Calculated properties

DFT-PBEsol gives polar Pca2₁ ZrO₂ with cation-site fractions of 6.25% In and 6.25% Ta (no applied stress, one SQS realization with cell contents Zr₂₈In₂Ta₂O₆₄) a mean static k value at fixed strain of 26.4, an ε_a at fixed strain (static, long axis) of 22.7, a strain-clamped static dielectric constant ε_bb of 29.0 and a static dielectric constant along the polar c axis at fixed strain of 27.5.
a collision-limit estimate on ωB97M(2)//PBE0-D3(BJ) gives the gas-phase reaction Ru(C6H6)(C4H6) → Ru(C6H6) + butadiene (C4H6: butadiene) (remark: not checked against measurements; far from the other functionals) a log10 of an upper bound on the high-pressure rate constant in s⁻¹ at 200 °C of -23.2, a log10 of an upper bound on the high-pressure rate constant in s⁻¹ at 300 °C of -15.6 and a log10 of an upper bound on the high-pressure rate constant in s⁻¹ at 400 °C of -10.4.
r2SCAN-D4//ωB97X-D3(BJ) gives the gas-phase dissociative electron attachment e⁻ + Fe(CO)3(OH2) → Fe(CO)2(OH2)⁻ (as loosely held pieces) + CO (remark: not checked against measurements; a ground state's spin is unsure) a thermodynamic threshold energy at 0 K of 1.41 eV.
ωB97M-V//r2SCAN+rVV10 gives the reaction SiH2Cl* + H* → SiH2* + HCl(g) (elimination from an adsorbed fragment; the group's Cl leaves with the other site's H) at the two atoms of one dimer (Ge-SiH2Cl and Ge-H) on 2×1-reconstructed Si(001), otherwise H-terminated (surface cell area 2.36 nm²) (remark: not checked against measurements) a best-site reaction energy, products separated of 2.15 eV.
RPBE//rev-vdW-DF2 predicts that the reaction RhF6(g) + 2 (CH3)2NNH2(g) → Rh(s) + 2 CH3NCH2(g) + N2(g) + 6 HF(g) (remark: this method missed its lab check, putting depositions too far uphill) has an electronic energy of reaction of -6.93 eV, a Gibbs free energy change at 200 °C for gaseous reactants and products each at 1 bar of -11.60 eV, a Gibbs free energy change at 300 °C for gaseous reactants and products each at 1 bar of -12.48 eV and a Gibbs free energy change at 400 °C for gaseous reactants and products each at 1 bar of -13.37 eV.
DFT (r2SCAN) predicts that Ni in solid solution in MoSi₂ in I4/mmm, tetragonal (rich conditions defined by equilibrium with the elemental solids or by vacancy formation energies falling to zero, other intermetallic or compound phases disregarded) (remark: this method missed its lab check; may not be converged with the cell's size; this route is in doubt) has an equilibrium activation energy Q for diffusion via Mo vacancies in the Mo-rich limit, measured from its lowest-energy site of 11.38 eV, an activation energy for Si-vacancy-mediated diffusion at equilibrium under Mo-rich conditions, referenced to the most stable site of 2.58 eV, an activation energy for Mo-vacancy-mediated diffusion at equilibrium under Si-rich conditions, referenced to the most stable site of 8.50 eV and an equilibrium activation energy Q for diffusion via Si vacancies in the Si-rich limit, measured from its lowest-energy site of 3.93 eV.
hybrid DFT (HSE06) predicts that a Ca_{Al} center in AlN (spin state with total moment 1 μB for defect charge 0 and 0 μB for defect charge -1) has a ΔQ (0/-1) of 1.48 amu^½ Å and a max. atomic displacement, 0/-1 of 0.14 Å.
r2SCAN+rVV10 predicts that the reaction Si-O + HBr → Si-Br + H-O of one molecule with one Si-O bond in a-SiO₂ (representative scissile bond of 1.62 Å, attacked Si center 4-fold coordinated by O, departing O 2-fold by Si with a bond angle of 128°) (remark: this method missed its lab check on reaction energies; a learned potential made the glass) has an E(product) − E(empty glass) − E(free molecule) of 1.19 eV.
PBE0-D3(BJ)/SMD//B3LYP-D4 predicts that the aqueous cleavage of the Si-O bond of Si(OH)3-OSi(OH)3 (a cluster model of SiO2) by water (helped by NH4⁺) (3 additional explicit water molecules, 1 M etchant, associative pathway, not the lowest path found) (remark: this method missed its lab check) has an effective activation Gibbs energy at 25 °C (maximum rise above the lowest preceding minimum, reactants included) of 85.7 kJ mol⁻¹.
r2SCAN+rVV10 predicts that wurtzite ZnO doped with 8.33% Ca on the cation sites (no applied stress, one quasirandom Zn₄₄Ca₄O₄₈ supercell, lowest-energy route found for polarity inversion of 48 f.u., path unconstrained) has a volume per cation site (TS) of 24.55 Å3, an axial ratio c/a at the transition state of 1.576 and a calculated VBM–CBM gap (at the transition state) of 1.46 eV.
optB88-vdW//r2SCAN+rVV10 predicts that a full inhibitor layer of ethanol (bound by EtOH + OH* → C2H5O* + H2O) on non-crystalline HfO₂ with 6.7 surface OH groups per square nanometer (1.19 nm² supercell, coverage of 5.9 molecules/nm²) (remark: r2SCAN+rVV10 missed its lab check on layers' densities and losses; one patch of a glass that a learned potential made) has a mean ΔE_rxn per molecule of -0.18 eV and a re-adsorption reaction energy of the least strongly bound molecule of -0.02 eV.
ωB97M-V//ωB97X-D3(BJ) gives the gas-phase reaction Hf(N(CH3)2)3Cp + SiH3OH → Hf(N(CH3)2)2(OSiH3)Cp + HN(CH3)2 (second reactant: a molecular model of a lone silanol, in its smallest model; surface modeled: silica) (remark: not checked against measurements) a H(TS) − H(separated reactants) at 298 K on the singlet (S = 0) surface of -31.3 kJ mol⁻¹.
ωB97M-V//ωB97X-D3(BJ) gives the NH₂⁻ + TiF₃ fragmentation channel of gas-phase TiF₃(NH₂)⁻ (remark: not checked against measurements) a dissociation energy D_0 of 4.04 eV.
rev-vdW-DF2 gives NH₂ adsorbate on CoSi₂(111), Si-terminated (remark: this method missed its lab check) a formation energy with NH₃(g) and H₂(g) as reference states of -0.86 eV.
DFT-PBEsol gives an Au_{Ir} center in Ir (remark: this method missed its lab check) a relaxation volume ΔV_rel of 2.7 Å3, a formation energy sensitivity to equibiaxial tensile strain in the (111) plane, ∂E_form/∂ε of -97 meV/% and a ∂E_form/∂ε for [100] uniaxial loading with free lateral relaxation, tensile strain positive of -28 meV/%.
RPBE//rev-vdW-DF2 predicts that the reaction RuCp2* → Ru(cyclo[CCHCHCHCH])(Cp)* + H* on Ru(0001) has an E_a,app (from the gas-phase reactant) of 0.73 eV.